Calculated properties

Within PET-MAD-S 1.6 (machine-learned potential), the (110) facet of Mg2ZrRh [P4mm] (4.6 Å film) is found to have a surface energy σ of 1.2 J/m^2.